hydroxyl-covered (0001) face of alpha-Al2O3 bearing 15.3 bridged OH groups per square nanometre, surface Al atom (bonded to 5 O; 1.4 Å below the adsorbate-free surface's top heavy atom) beside intact adsorbed MoOCl4, coverage = 0.73/nm2 | r2SCAN+rVV10 (remark: a bond of the surface opens) | shortest bond length Al-O: 1.78 Å | longest bond length Al-O: 1.91 Å